Simulation summary

Formula & Space group & Method & Result \\
\hline
ScGaBr$_{4}$ & C2/m & r2SCAN+rVV10 shifted to the HSE06 gap & theoretical absorption threshold measured from the band-gap energy 0.89 eV; absorption threshold for vertical transitions at α = 10 μm⁻¹ 3.09 eV; linear absorption coefficient (direct transitions, 589 nm) 0.016 per μm; ideal solar cell efficiency for a 0.5 μm thick absorber with direct absorption only 4.4 % \\
Ca$_{4}$GeBr$_{4}$ & C2/m & r2SCAN+rVV10 & m$_{e}$*[010] 0.33 m₀; electron effective mass m$_{e}$* at 18° from a 0.54 m₀; m$_{e}$* (18° from c*) 0.99 m₀ \\
K2BaNpO5 & Immm & r2SCAN meta-GGA & ΔE$_{f}$ -2.76 eV atom⁻¹ \\
Sr$_{3}$Pt$_{2}$O$_{6}$ & C2/c & r2SCAN meta-GGA & avg. Bader charge (Sr) 1.60 e; avg. Bader charge (Pt) 1.08 e; avg. Bader charge (O) -1.16 e \\
Na$_{2}$TlGdI$_{6}$ & C2 & HSE06 hybrid DFT & theoretical band gap E$_{g}$ 3.75 eV \\
C$_{9}$H$_{10}$CoO$_{9}$ & P-1 & r2SCAN+U+rVV10 shifted to the HSE06 gap & refractive index at 589 nm for light polarized at 13° to b 1.58; refractive index n at 25° from [100] (λ = 589 nm) 1.81; refractive index at 589 nm at 16° to the c axis 1.91 \\
Ba$_{3}$Ta$_{2}$Se$_{8}$ & P2 & r2SCAN+SOC & valence-band spin-splitting energy 0.00 meV; valence-band linear Rashba/Dresselhaus spin-splitting coefficient 0.08 eV Å; conduction band spin-splitting energy 6 meV; spin-splitting coefficient α for conduction electrons 0.22 eV Å \\
NbTe5 & Cmcm & r2SCAN+rVV10 & volume dependence of the magnetic moment, ∂ln m/∂ln V 3.99; inverse volume compressibility 20.1 GPa \\
Co$_{2}$FeGe & P4/mmm & r2SCAN meta-GGA & intensity reflection coefficient at 450 nm 55 %; intensity reflection coefficient at 550 nm 61 %; intensity reflection coefficient at 633 nm 56 %; intensity reflection coefficient at 650 nm 55 % \\
RaZnAsF & P4/nmm & r2SCAN meta-GGA & cell volume per atom 22.8 Å^3/atom \\
Na$_{2}$MnGeO$_{4}$ & Pc & HSE06 hybrid DFT & theoretical band gap E$_{g}$ 3.37 eV \\
YbOsF6 & Fm-3m & r2SCAN meta-GGA & ΔE$_{f}$ -2.78 eV atom⁻¹ \\